{"compound": "tetragonal SrTiO3", "space_group": "I4/mcm", "system": "Na on Sr's site next to Sc on Ti's site, charge -1, spin 1/2, about C1 symmetry, nucleus: Sc with 6 O at 2.03 to 2.09 Å, part of the defect, 4.32 Å from the atom with the most spin", "method": "DFT-HSE06", "remark": "transition-metal guests' couplings missed their lab check; this charge is never the stable one; some of the distortion may be the host's own", "⁴⁵Sc hyperfine tensor eigenvalue closest to zero [MHz]": 0.94, "intermediate-magnitude principal value of the ⁴⁵Sc hyperfine tensor [MHz]": 0.97, "principal ⁴⁵Sc hyperfine coupling constant (largest in magnitude) [MHz]": 4.88, "core contribution to the ⁴⁵Sc Fermi contact term [MHz]": 0.11}
{"compound": "4H-CSi", "system": "Sc–Sc defect pair (Sc_Si–Sc_Si), 4H polytype, charge -1, spin 1/2, on the quasi-cubic site of Si and the quasi-cubic site of Si, about C1 symmetry, nucleus: Sc with 4 C at 2.09 to 2.13 Å, part of the defect, 2.12 Å from the atom with the most spin", "method": "DFT-HSE06", "remark": "transition-metal guests' couplings missed their lab check", "⁴⁵Sc hyperfine tensor eigenvalue closest to zero [MHz]": 5.00, "intermediate-magnitude principal value of the ⁴⁵Sc hyperfine tensor [MHz]": 6.46, "principal ⁴⁵Sc hyperfine coupling constant (largest in magnitude) [MHz]": 49.1, "core contribution to the ⁴⁵Sc Fermi contact term [MHz]": -6.02}
{"compound": "HfO2", "space_group": "No. 29", "system": "Mg–Sc defect pair (Mg_Hf–Sc_Hf), charge 0, spin 1/2, about C1 symmetry, nucleus: Sc with 6 O at 2.02 to 2.26 Å, part of the defect, 4.17 Å from the atom with the most spin", "method": "DFT-HSE06", "remark": "transition-metal guests' couplings missed their lab check; a lower, rearranged state exists; the electron may be partly the host's own", "⁴⁵Sc hyperfine tensor eigenvalue closest to zero [MHz]": -0.55, "intermediate-magnitude principal value of the ⁴⁵Sc hyperfine tensor [MHz]": 0.60, "principal ⁴⁵Sc hyperfine coupling constant (largest in magnitude) [MHz]": -0.85, "core contribution to the ⁴⁵Sc Fermi contact term [MHz]": -0.03}